{"compound": "delafossite copper indium oxide", "method": "DFT (r2SCAN)", "density [g/cm³]": 6.39, "energy above competing phases [meV/atom]": 21, "cohesive energy [eV/atom]": 4.32}
{"compound": "WReB", "space_group": "No. 46", "method": "DFT (r2SCAN)", "density [g/cm³]": 17.77, "energy above competing phases [meV/atom]": 29, "cohesive energy [eV/atom]": 7.50, "states at Fermi level [per eV per atom]": 0.48}
{"compound": "chalcopyrite cadmium silicon diarsenide", "space_group": "No. 122", "measured": "density 5.12 g/cm³ (chalcopyrite, 298 K, X-ray)", "method": "DFT (r2SCAN)", "density [g/cm³]": 5.03, "energy above competing phases [meV/atom]": -48, "cohesive energy [eV/atom]": 3.07}
{"compound": "Be5Al6O14", "space_group": "No. 4", "method": "DFT (r2SCAN)", "density [g/cm³]": 3.48, "energy above competing phases [meV/atom]": 151, "cohesive energy [eV/atom]": 6.25}
{"compound": "Tl2CuAuGe2Te6", "space_group": "No. 15", "method": "DFT (r2SCAN)", "density [g/cm³]": 6.65, "energy above competing phases [meV/atom]": 34, "cohesive energy [eV/atom]": 2.89}
{"compound": "Hf2TeO6", "space_group": "P21/c", "method": "r²SCAN+D4", "density [g/cm³]": 8.64, "energy above competing phases [meV/atom]": 40}
{"compound": "Cu2MgTiS4", "space_group": "P-42m", "method": "DFT (r2SCAN)", "density [g/cm³]": 3.06, "energy above competing phases [meV/atom]": 57, "cohesive energy [eV/atom]": 4.31}
{"compound": "Ta10Sb5As2Te", "space_group": "No. 6", "method": "rev-vdW-DF2", "density [g/cm³]": 12.28, "energy above competing phases [meV/atom]": 15, "states at Fermi level [per eV per atom]": 0.39}
{"compound": "Sc4Hf2Tc3Al3", "space_group": "No. 164", "method": "DFT (r2SCAN)", "density [g/cm³]": 6.97, "energy above competing phases [meV/atom]": 18, "cohesive energy [eV/atom]": 5.35, "states at Fermi level [per eV per atom]": 0.67}
{"compound": "Na2Te2", "space_group": "P63/mmc", "method": "r²SCAN+rVV10", "density [g/cm³]": 3.99, "cohesive energy [eV/atom]": 2.65}
{"compound": "In2Sn", "space_group": "No. 164", "method": "r²SCAN+rVV10", "density [g/cm³]": 7.37, "cohesive energy [eV/atom]": 2.85, "states at Fermi level [per eV per atom]": 0.51}
{"compound": "sodium cuprate(III)", "space_group": "No. 14", "method": "r²SCAN+U", "density [g/cm³]": 4.49, "energy above competing phases [meV/atom]": -59}
{"compound": "Y4Be4Al3Si", "space_group": "P-6m2", "method": "DFT (r2SCAN)", "density [g/cm³]": 3.68, "energy above competing phases [meV/atom]": 101, "cohesive energy [eV/atom]": 4.30, "states at Fermi level [per eV per atom]": 0.62}
{"compound": "Sc2Pt2SnTe", "space_group": "No. 122", "method": "DFT (r2SCAN)", "density [g/cm³]": 9.29, "energy above competing phases [meV/atom]": -22, "cohesive energy [eV/atom]": 5.36}
{"compound": "FeRu3Si4", "space_group": "R3", "method": "DFT (r2SCAN)", "density [g/cm³]": 7.81, "energy above competing phases [meV/atom]": 32, "cohesive energy [eV/atom]": 5.82}
{"compound": "Li6CrF8", "space_group": "No. 139", "method": "r²SCAN+U", "density [g/cm³]": 2.91}
{"compound": "Er2O2(SO4)", "space_group": "C2/c", "method": "DFT (r2SCAN)", "density [g/cm³]": 7.51, "energy above competing phases [meV/atom]": -39}
{"compound": "Ag2Ni4MnFePd2(PO4)6", "space_group": "No. 5", "method": "r²SCAN+U", "density [g/cm³]": 5.00}
{"compound": "AsP", "space_group": "No. 186", "method": "r²SCAN+D4", "density [g/cm³]": 3.89, "energy above competing phases [meV/atom]": 63, "states at Fermi level [per eV per atom]": 0.11}
{"compound": "Y2MoO6", "space_group": "No. 15", "method": "DFT (r2SCAN)", "density [g/cm³]": 5.35, "energy above competing phases [meV/atom]": -42, "cohesive energy [eV/atom]": 6.64}
{"compound": "Pd2Te3", "space_group": "R-3c", "method": "DFT (PBEsol)", "density [g/cm³]": 8.37, "energy above competing phases [meV/atom]": 54, "states at Fermi level [per eV per atom]": 0.40}
{"compound": "CdBi4", "space_group": "No. 166", "method": "r²SCAN+rVV10", "density [g/cm³]": 9.80, "energy above competing phases [meV/atom]": 70, "cohesive energy [eV/atom]": 2.23, "states at Fermi level [per eV per atom]": 0.44}
{"compound": "NaLiCu2O4", "space_group": "No. 10", "method": "r²SCAN+U", "density [g/cm³]": 4.44, "energy above competing phases [meV/atom]": 26}
{"compound": "ordered Sn0.5Si0.5S2", "space_group": "No. 12", "method": "r²SCAN+rVV10", "density [g/cm³]": 3.37, "energy above competing phases [meV/atom]": 50, "cohesive energy [eV/atom]": 4.02}